r2SCAN+rVV10 with HSE06 band edges predicts that Pd substituting for As (Pd_As) in α-As2Te3 (C2/m, monoclinic) (Wyckoff 4i, first shell of 6 Te, mean neighbour distance 2.87 Å, at the chemical-potential limit most favourable to the defect (Pd: -1.05 eV, As: -0.02 eV, zero = pure element)) (remark: the defect may not keep this charge in a larger cell; not checked against measurements) has a ΔE_f(q = -2) with the Fermi energy at the VBM of 2.35 eV.
r2SCAN with HSE06 band edges gives Au substituting for Ga (Au_Ga) in zinc-blende GaP (F-43m, cubic) (optimal growth conditions for doping, Au at 0 eV and Ga at -0.74 eV on a chemical-potential scale where the pure elements are 0) (remark: not checked against measurements) a ΔE_f(q = 0) with the Fermi energy at the VBM of 1.79 eV, a ΔE_f(q = -1) with the Fermi energy at the VBM of 2.49 eV, a ΔE_f(q = -2) with the Fermi energy at the VBM of 3.73 eV and a ΔH_f (E_F = E_VBM + E_g/2) of 1.36 eV.
r2SCAN with HSE06 band edges gives the Ru interstitial (Ru_i) in Zn4SeS3 (P-43m, cubic) (chemically ordered alloy, growth conditions giving the lowest formation energy, Δμ(Ru) = 0 eV with respect to elemental Ru) (remark: a lower state may be missing; not checked against measurements) a ΔE_f(q = +2) with the Fermi energy at the VBM of 0.71 eV, a ΔE_f(q = +1) with the Fermi energy at the VBM of 1.98 eV, a ΔE_f(q = 0) with the Fermi energy at the VBM of 3.97 eV, a ΔE_f(q = -1) with the Fermi energy at the VBM of 6.80 eV and a ΔH_f (E_F = E_VBM + E_g/2) of 3.50 eV.
r2SCAN with HSE06 band edges gives Co substituting for Hf (Co_Hf) in m-HfO2 (optimal growth conditions for doping, Co at -1.77 eV and Hf at -9.21 eV on a chemical-potential scale where the pure elements are 0) (remark: the defect may not keep this charge in a larger cell; an unsure finite-size correction; not checked against measurements) a ΔE_f(q = -4) with the Fermi energy at the VBM of 18.15 eV.